{"formula": "a Si dangling bond (backed by three N) with added S near the interface of SiO2 on Si3N4", "case": "6.8 Å into the amorphous Si3N4 from interface 1", "xc": "TASK", "remark": "one site in one model; a metastable level in HSE06; a lower structure may be missing; the passivant also bonds to other atoms; its rebonding leaves an atom further out short of a bond; the same calculation in HSE06 missed its lab check", "transition level above valence band of amorphous Si3N4 (+1/0) [eV]": 2.11, "transition level above valence band of amorphous Si3N4 (0/-1) [eV]": 1.47}